r2SCAN gives IrCu (space group P-6m2) a Debye temperature from elastic wave velocities of 336.2 K.
PBE gives Hf2CP (space group P-3m1) a Debye temperature from elastic wave velocities of 374.5 K.
PBEsol gives hexagonal NiSe (space group P6_3/mmc) a Debye temperature from elastic wave velocities of 272.8 K.
PBEsol gives BeZnSeTe (space group P3m1) a Debye temperature from elastic wave velocities of 299.2 K.
PBEsol gives HgZnS2 (space group P3m1) a Debye temperature from elastic wave velocities of 226.4 K.
LDA gives MgZn2Se3 (space group I-4m2) a Debye temperature from elastic wave velocities of 264.7 K.
PBEsol gives SnSi5 (space group I-4m2) a Debye temperature from elastic wave velocities of 463.6 K.
r2SCAN predicts that HfZrBSi (space group P4/mmm) has a Debye temperature from elastic wave velocities of 405.5 K.
LDA gives MgZnSe2 (space group P3m1) a Debye temperature from elastic wave velocities of 252.3 K.
PBEsol gives Ca3Pb (space group Pm-3m) a Debye temperature from elastic wave velocities of 251.9 K.
PBEsol predicts that LaI (space group P63/mmc) has a Debye temperature from elastic wave velocities of 235.6 K.
PBEsol predicts that BaAgTeF (space group P4/nmm) has a Debye temperature from elastic wave velocities of 188.6 K.